formula & case & theory & remark & ¹⁷O quadrupolar coupling constant C_Q [MHz] \\
\hline
low-density a-InGaZnO4 (ρ = 4.75 g/cm³) & O atom (bonded to 2 In and 2 Zn at 1.99 to 2.32 Å), defect-free, melt-quenched sample 8 & LAK on r²SCAN geometries & such values missed their lab check; a learned potential made the glass & 3.07 \\